Computed values

We ran RPBE//rev-vdW-DF2 on the reaction Ir(EtCp)(cod)* → Ir(cyclo[CCH2CH2CHCHCH2CH2CH])(EtCp)* + H* on Ir(211) (cod: 1,5-cyclooctadiene) (remark: an adsorbate's ring lies on the surface, and has nearly left its metal; the top lies below the separated reactants or products) and found that its reaction barrier measured from the adsorbed reactant is -0.08 eV.
When the surface reaction CH3CHCH* → CH3CCH* + H* over η2-CuAl(001) (Al/Cu termination, b < c < a setting) is calculated with rev-vdW-DF2 (remark: this method missed its lab check), the reaction barrier measured from the adsorbed reactant is 0.96 eV.
When the reaction Mo(C6H6)2* → Mo(cyclo[CCHCHCHCHCH])(C6H6)* + H* on Si-terminated tetragonal MoSi2(112) precovered with 4.8 I per nm² (surface cell area 1.65 nm²) is calculated with RPBE//rev-vdW-DF2 (remark: includes a transfer of charge that depends on the cell, and is probably overstated; the surface itself rearranges; the layer rearranges into a higher form than its reference, and a lower one may exist; only an estimate, as no saddle converged), the reaction barrier measured from the adsorbed reactant is 3.27 eV.
We ran r2SCAN+rVV10//rev-vdW-DF2 on the reaction CH3C(C)CH* → CH2C(C)CH* + H* on Al/Cu-terminated θ-CuAl2(101) (remark: the same calculation in rev-vdW-DF2 missed its lab check) and found that its reaction barrier measured from the adsorbed reactant is 1.44 eV.
We ran optB88-vdW//rev-vdW-DF2 on the reaction HCOOH* → HCO* + OH* on Ru(0001) precovered with 2.9 tmm per nm² (1.02 nm² cell, tmm: trimethylenemethane) (remark: the same calculation in rev-vdW-DF2 missed its lab check on clean surfaces' barriers) and found that its reaction barrier measured from the adsorbed reactant is 0.19 eV and its change in transition-state energy from the clean surface, with both energies relative to the gas is 0.31 eV.
We ran rev-vdW-DF2 on decomposition of adsorbed CCHCHC to adsorbed CHCHC and adsorbed atomic carbon on the Rh(100) surface (remark: this method missed its lab check) and found that its reaction barrier measured from the adsorbed reactant is 1.32 eV.
When the reaction Ti(N(CH3)2)2Cl2* → Ti(N(CH3)2)2Cl* + Cl* on Al-terminated Al3Ti(110) precovered with 2.9 N(CH3)2 per nm² (surface cell area 1.4 nm²) is calculated with rev-vdW-DF2 (remark: this method missed its lab check on clean surfaces' barriers; the layer rearranges into a higher form than its reference, and a lower one may exist; the barrier may be too high, as the path starts above the reactants' lowest state; the program warned about an electronic state), the reaction barrier measured from the adsorbed reactant is 0.59 eV.
When *CNH2 → *CNH + *H on Ni2Al3(10-11) (Al-terminated) is calculated with rev-vdW-DF2 (remark: this method missed its lab check), the reaction barrier measured from the adsorbed reactant is 1.68 eV.
When the bond-breaking step MoO2I2* → MoOI2* + oxygen adatom on molybdenum (110) with a preadsorbed CH3 density of 7.1 nm⁻² (surface cell area 1.12 nm²) is calculated with optB88-vdW//rev-vdW-DF2 (remark: the same calculation in rev-vdW-DF2 missed its lab check on clean surfaces' barriers; the saddle has no imaginary mode on a rigid slab), the reaction barrier measured from the adsorbed reactant is 0.56 eV, the transition-state energy relative to the gas-phase reactant is -2.68 eV and the change in transition-state energy from the clean surface, with both energies relative to the gas is 3.07 eV.
When the surface reaction SiFI3* → SiFI2* + I* over ZrSi2(021), Si-terminated, axes c < a < b is calculated with optB88-vdW//rev-vdW-DF2 (remark: the same calculation in rev-vdW-DF2 missed its lab check; the saddle is mainly another motion than the bond's breaking), the reaction barrier measured from the adsorbed reactant is 0.02 eV and the transition-state energy relative to the gas-phase reactant is -0.90 eV.
We ran optB88-vdW//rev-vdW-DF2 on the surface step SiH3Cl* → SiH3* + Cl* on the Ni termination of δ-Ni2Si(100) (cell axes b < a < c) covered beforehand with 2.9 CH2CHCH2 per nm² (surface cell area 1.05 nm²) (remark: the same calculation in rev-vdW-DF2 missed its lab check on clean surfaces' barriers; the layer rearranges into a higher form than its reference, and a lower one may exist; the barrier may be too high, as the path starts above the reactants' lowest state; the barrier may be too low, as DFT didn't follow the whole path) and found that its reaction barrier measured from the adsorbed reactant is 0.92 eV and its reverse reaction barrier with respect to separately adsorbed products is 1.16 eV.
When TaF5* → TaF4* + F* on I-precovered, Si-terminated TaSi2(10-12) (6.5 I/nm²) (surface cell area 1.53 nm²) is calculated with r2SCAN+rVV10//rev-vdW-DF2 (remark: the same calculation in rev-vdW-DF2 missed its lab check on clean surfaces' barriers; the surface itself rearranges; an adsorbed state may be short-lived; the search may have missed a lower arrangement of the layer), the reaction barrier measured from the adsorbed reactant is 1.64 eV.
We ran optB88-vdW//rev-vdW-DF2 on the reaction Ru(acac)2* → Ru(acac)* + acac* on Al-terminated RuAl(100) precovered with 7.4 Al per nm² (1.61 nm² cell, acac: acetylacetonate) (remark: the same calculation in rev-vdW-DF2 missed its lab check on clean surfaces' barriers) and found that its reaction barrier measured from the adsorbed reactant is 0.38 eV.
We ran optB88-vdW//rev-vdW-DF2 on the reaction Ni(dmap)2* → Ni(CH3N(CH3)CH2C(CH3)O)(dmap)* + H* on Al-terminated NiAl(100) (dmap: 1-dimethylamino-2-propoxide) (remark: the same calculation in rev-vdW-DF2 missed its lab check; a bond is so stretched that an adsorbate may be little more than its pieces; the barrier may be too low, as DFT didn't follow the whole path) and found that its reaction barrier measured from the adsorbed reactant is 1.17 eV.
When Mo(NH2)(PF3)5* dissociation to Mo(PF3)5* + NH2* on β-Mo2N(001) (Mo/N termination) is calculated with RPBE//rev-vdW-DF2 (remark: further bonds break past the saddle), the reaction barrier measured from the adsorbed reactant is 0.77 eV.
We ran optB88-vdW//rev-vdW-DF2 on the reaction Hf(HN(CH3)2)Cp(NH)* → HfCp(NH)* + HN(CH3)2* on Hf/N-terminated HfN(100) (remark: the same calculation in rev-vdW-DF2 missed its lab check) and found that its reaction barrier measured from the adsorbed reactant is 0.12 eV.